Simulation summary

* VFeCoSn in F-43m: AM05 B0 206 GPa
* N4WZn3 in I-42m: PET-OMAD-S (machine-learned potential) B0 156 GPa
* NbTaTi in Imma: HSE B0 167 GPa
* AgCuSe4Y2 in Cm: MACE-MPA-0 (machine-learned potential) B0 40 GPa